Calculated properties

Q: What does HSE06 give for $\mathrm{Ba_{Hf}}$–$\mathrm{Nb_{Hf}}$ in monoclinic hafnium oxide (space group P2$_1$/c, No. 14) (charge -2, spin 1/2, about C1 symmetry, nucleus: Nb with 7 O at 1.92 to 2.38 Å, part of the defect and with the most spin) (remark: transition-metal guests' couplings missed their lab check; the orbital term is left out, and may be large)?
A: The dipolar ⁹³Nb hyperfine coupling T (A∥ = A$_{iso}$ + 2T) is -101 MHz.